[DFT (r2SCAN)] interstitial O in a stack of monoclinic HfO2(010) between W(110) electrodes with 5.6 more O per nm², embedded 3.5 Å in the electrode at interface 1, 9.4×10¹³ cm⁻² (remark: one site in one model): shortest interatomic distance from the O atom to a bonded neighbor, W = 1.96 angstrom, Bader charge of the O atom = -1.32 e